Simulation summary

r2SCAN+U, with Eu²⁺ and U = 5 eV gives Eu3Bi2Te2S4 [R-3m] a position of the lowest empty 4f level by r2SCAN+U of 9.7 eV and a position of the highest filled 4f level by r2SCAN+U of -0.6 eV. r2SCAN+U, with Eu²⁺ and U = 5 eV predicts that europium(II) sulfate [#121] has a position of the lowest empty 4f level by r2SCAN+U of 13.5 eV and a position of the highest filled 4f level by r2SCAN+U of 2.6 eV. r2SCAN+U, with Eu²⁺ and U = 5 eV gives CaEu(CO3)2 [#11] a position of the lowest empty 4f level by r2SCAN+U of 12.4 eV and a position of the highest filled 4f level by r2SCAN+U of 1.6 eV. r2SCAN+U, with Eu²⁺ and U = 5 eV predicts that Eu2ZnH4Br2 [#5] has a position of the lowest empty 4f level by r2SCAN+U of 10.8 eV and a position of the highest filled 4f level by r2SCAN+U of 0.4 eV. r2SCAN+U, with Eu²⁺ and U = 5 eV predicts that EuB2O3F2 [#150] has a position of the lowest empty 4f level by r2SCAN+U of 13.4 eV and a position of the highest filled 4f level by r2SCAN+U of 2.6 eV. r2SCAN+U, with Eu²⁺ and U = 5 eV predicts that Eu(N3)F [#63] has a position of the lowest empty 4f level by r2SCAN+U of 12.6 eV and a position of the highest filled 4f level by r2SCAN+U of 2.0 eV. r2SCAN+U, with Eu²⁺ and U = 5 eV gives CaEu4Br4F6 [#107] a position of the lowest empty 4f level by r2SCAN+U of 12.4 eV and a position of the highest filled 4f level by r2SCAN+U of 2.3 eV.